DFT results

zinc interstitial in amorphous Ga2O3 (total charge +2, sample mean over the set of cells) was studied in r2SCAN (remark: a learned potential made the glass), where its Bader charge of Zn at the highest-energy point of the migration path equals 1.28 e, its N↑ − N↓ at the saddle point of migration equals 0.0 Bohr magnetons, its nearest-neighbor distance of Zn at the transition state of migration equals 1.86 Å and its deformation energy of the glass at the diffusion transition state equals 4.19 eV.
interstitial Zn in organosilicate glass (SiCOH) with a CH3/Si ratio of 2/3 (total charge 0, sample mean over the set of cells) was studied in r2SCAN (remark: the glass is a bond-switching model), where its Bader charge of Zn at the highest-energy point of the migration path equals 0.30 e and its deformation energy of the glass at the diffusion transition state equals 2.09 eV.
A surface Zn atom (bonded to H, 2 F and 2 O; 0.9 Å below the adsorbate-free surface's top heavy atom) beside reacted B2H6 (rearranged) on fluorinated w-ZnO(10-10), 11.9 F nm⁻² (coverage 0.75 × 10¹⁴ cm⁻²) was studied in r2SCAN on r2SCAN+rVV10 geometries (remark: the surface is metastable, as it has a lower form; other products may be lower), where its Bader atomic charge q(Zn) in the electronic ground state equals 1.34 e and its Zn Bader charge (core-hole state, incl. hole charge) equals 1.89 e.
A surface Zn atom (bonded to 3 S, and to N of the adsorbate; 0.2 Å below the adsorbate-free surface's top heavy atom) beside intact adsorbed aniline on bare zinc-blende ZnS(110) (coverage 0.82 × 10¹⁴ cm⁻²) was studied in r2SCAN on r2SCAN+rVV10 geometries, where its Bader atomic charge q(Zn) in the electronic ground state equals 0.97 e and its Zn Bader charge (core-hole state, incl. hole charge) equals 1.47 e.
Au on Zn's site in zinc-blende ZnSe in F-43m (charge -1, atom: Zn with 4 Se at 2.41 to 2.47 Å, 4.0 Å from the defect) was studied in r2SCAN, where its ground-state q_Bader(Zn) equals 0.80 e and its Bader charge difference Δq of Zn (defective minus pristine crystal) equals 0.00 e.